Calculations on tetragonal Hg2SiTe4 (space group I-42m) with DFT (PBEsol) (remark: without LO-TO splitting) yield an ω_max(Γ) of 353 1/cm.